Simulation summary

When Mo incorporated on the Nb sublattice (Mo_{Nb}) (next to 3 C and 3 N) in hexagonal CN₂Nb₃ in P-6m2 (1 of 12 replaced) is calculated with PBE, the density of states within about 0.4 eV of the Fermi level is 0.342 states/eV per atom.

When monoclinic Ge₂Hf₃N₈Si in C2/m is calculated with SevenNet-l3i5 (machine-learned potential), the formation energy is -0.82 eV per atom.

We ran MACE-MPA-0 (machine-learned potential) on monoclinic Cd₄HfSb₄Sr in P2/m (remark: doubtful: it relaxed to a cell whose proportions differ from the given one's by over 8%) and found that its elastic Debye temperature is 141.6 K.

We ran vdW-DF2 on the (100) face of orthorhombic NiSi₂Ti in Pmn2₁ (thickness t = 7.6 Å) and found that its density of states within about 0.2 eV of the Fermi level is 0.476 states/eV per atom.

We ran PBEsol on Bi substituting for Te (site 2 of 2) in Zn3STe2 in P3m1 (12.5% Bi) (remark: doubtful: the moment doesn't fit the electron count, so bands are partly filled on this k-mesh) and found that its net spin moment of the cell is 0.556 μB and its largest spin moment on one atom is 0.103 μB.

We ran PBEsol+D3(BJ) on the (100) face of monoclinic ordered Ga₀.₂₅Al₀.₇₅ in P2₁/m (thickness t = 13.3 Å) (remark: doubtful: it includes the strain energy of another functional's geometry) and found that its surface energy is 1.24 J/m².

We ran HSE06@PBE on the (001) surface of pyrite-type CdS2 in Pa-3 (9.4 Å film) and found that its theoretical smallest direct gap is 2.420 eV.

We ran rigid-ion Morse (force field) on MnCoSn2O6 in R3 (remark: not the ground state) and found that its bulk modulus is 145 GPa.

We ran r2SCAN+rVV10 on a sheet of HfZrN2I2 in R3m (1 layer) (remark: doubtful: it includes the strain energy of another functional's geometry) and found that its formation energy is -1.79 eV per atom.

We ran vdW-DF on a neutral Ta monovacancy (V_{Ta}) in trigonal Be₂Si₂TaY in P-3m1 (calculated in a cell of 24 atoms) and found that its density of states within about 0.4 eV of the Fermi level is 0.314 states/eV per atom.

We ran vdW-DF-cx on a neutral Ta-on-Mo antisite (site 1 of 2) in TaMo3S8 in P-6m2 (36-atom cell) and found that its density of states within about 0.4 eV of the Fermi level is 0.254 states/eV per atom.

We ran PET-OMAD-S (machine-learned potential) on monoclinic GeHfN₄Si in Pm (remark: doubtful: the cell and its end members may not have kept one structure) and found that its energy of mixing from GeSi2N4 and GeHf2N4 in the Pm structure is 31.85 meV/atom.